Crystal & Case & Theory & ⟨d(S–Si)⟩ (defect S, 3 neighbors, 64-site cell, 1 k-point) [angstrom] \\
\hline
Si & S$_{Si}$-Bi$_{Si}$, q = +1, C3v & RPBE at r2SCAN's lattice & 2.313 \\